PET-OMat-S (machine-learned potential) run on PtNiZn₂Y₂Ge₄ in C222, orthorhombic finished: E_form = -0.61 eV/atom
MS1 run on Al₃AgBa in I4mm, tetragonal finished: E_form = -0.30 eV/atom
HSE06 run on HfScBa₂O₆ in Fm-3m, cubic (remark: doubtful: it includes the strain energy of another functional's geometry) finished: E_form = -3.10 eV/atom
vdW-DF3-opt1 run on TaTiSb in I4/mmm, tetragonal finished: E_form = -0.33 eV/atom
r2SCAN+D4 run on BeCsCl₃ in C2/m, monoclinic (remark: doubtful: it includes the strain energy of another functional's geometry) finished: E_form = -2.03 eV/atom
rMS-RPBEl run on Nb₂Hf₃Sc in P-62m, hexagonal finished: E_form = 0.15 eV/atom
vdW-DF3-opt2 run on RbCsH₂Br₄ in I422, tetragonal finished: E_form = -1.25 eV/atom
r2SCAN run on Y₂S₂Se in Immm, orthorhombic finished: E_form = -2.36 eV/atom
MACE-MPA-0 (machine-learned potential) run on Ir₂BaB₂ in Fddd, orthorhombic finished: E_form = -0.49 eV/atom
TPSS run on Ag₂RbFrTe₂ in P-3m1, trigonal finished: E_form = -0.60 eV/atom
r2SCAN run on Sr2CaSnTeSe3 in Pm finished: E_form = -1.75 eV/atom
LDA run on Ge₂MnSe₄ in R-3m, rhombohedral (remark: doubtful: it includes the strain energy of another functional's geometry) finished: E_form = -0.25 eV/atom
r2SCAN+rVV10 run on PdHfSrAs₂ in I-4m2, tetragonal finished: E_form = -1.10 eV/atom
r2SCAN+rVV10 run on Sc₄S₃ in R-3m, rhombohedral finished: E_form = -1.92 eV/atom
AM05 run on CuSbTe₂ (copper antimony ditelluride) in Pnma, orthorhombic (remark: doubtful: it includes the strain energy of another functional's geometry) finished: E_form = -0.04 eV/atom
r2SCAN+D3(BJ) run on Sr₃SiO₅ (tristrontium silicate) in I4/mcm, tetragonal finished: E_form = -3.28 eV/atom
revTPSS run on HfP2 in P4/nmm (remark: doubtful: it includes the strain energy of another functional's geometry) finished: E_form = -0.98 eV/atom
optB88-vdW run on TaSn₂S₃Te₃ in P3m1, trigonal finished: E_form = -0.36 eV/atom
TM run on Zn₂GaGe in R3m, rhombohedral (remark: doubtful: it includes the strain energy of another functional's geometry) finished: E_form = 0.18 eV/atom
BLYP run on LaIr2Al3 in P6/mmm (remark: doubtful: it includes the strain energy of another functional's geometry) finished: E_form = -0.83 eV/atom
PET-MAD-S 1.6 (machine-learned potential) run on CdMg2Se3 in Immm finished: E_form = -1.18 eV/atom
MACE-MPA-0 (machine-learned potential) run on Nb₄W₅ in C2/m, monoclinic finished: E_form = -0.06 eV/atom
BEEF-vdW run on Sn₃Rh₂Si in Fmm2, orthorhombic finished: E_form = -0.27 eV/atom
LDA run on InBiS₂ in R3m, rhombohedral finished: E_form = -0.41 eV/atom
PBEsol run on Pt₂YBa in P4/mmm, tetragonal finished: E_form = -0.92 eV/atom
r2SCAN run on RhAgCdH₆ in F-43m, cubic finished: E_form = 0.04 eV/atom
r2SCAN run on η-Sn₄Au in Ccce, orthorhombic finished: E_form = 0.03 eV/atom [experimental value: Sn4Au (η, Aea2): formation enthalpy = -38.7 kJ/mol, or -0.0802 eV/atom (273 K)]
r2SCAN run on PdNi₃Pt₄Si₄ in I-42m, tetragonal finished: E_form = -0.63 eV/atom
HSE06+D3(BJ) run on Zr₄S₅Te₃ in P3m1, trigonal (remark: doubtful: it includes the strain energy of another functional's geometry) finished: E_form = -1.48 eV/atom
HSE06 run on Mo2NiB2 in Immm (remark: doubtful: it includes the strain energy of another functional's geometry) finished: E_form = -0.50 eV/atom
PBEsol run on Sn₄SSe₂Te in P4/mmm, tetragonal finished: E_form = -0.38 eV/atom
PET-OMAD-S (machine-learned potential) run on PdAuAgCu in P4mm finished: E_form = -0.07 eV/atom